Computed values

As₂Ga₃Sb (P3m1) by r²SCAN → V/N 24.8 Å^3/atom
GdPd2Ge (Pnma) by PBE+U → a 7.515 Å, cell parameter along the b axis 7.126 Å, cell parameter along the c axis 5.660 Å
CSe₂Ti₂ (I4/mmm), in the unit cell of Ti₂CS₂ by r2SCAN+rVV10 → electronic DOS in a window of about ±0.2 eV centered on the Fermi energy 0.370 states/eV per atom
BaBrI (P3m1) by rev-vdW-DF2 → single-crystal elastic constant C33 10.54 GPa, single-crystal elastic constant C44 5.49 GPa